Simulation summary

r2SCAN meta-GGA predicts that an O atom (bonded to 3 In; 2.53 Å from the defect) at an O vacancy holding one H (charge +1; as H on metal; the missing O was bonded to 3 In and 1 Ga; nearest metals In at 1.9 Å, In at 2.1 Å, Ga at 2.4 Å, In at 2.4 Å and Ga at 3.3 Å) in amorphous InGaZnO4 (remark: not checked against measurements; a learned potential made the glass; includes a lasting rearrangement of the glass; without the cell's charged background, about 0.2 eV higher per unit of positive charge; with the core hole its sign may differ) has an initial-state O 1s core-level binding energy shift relative to the O average in the defect-free film of -0.20 eV and an initial-state O 1s core-level shift (CLS) from the same atom's binding energy in the pristine structure of 0.22 eV.